r²SCAN run on Cu₃S₂Se₂V (Cmm2, No. 35) finished: formation energy from the elements = -0.65 eV/atom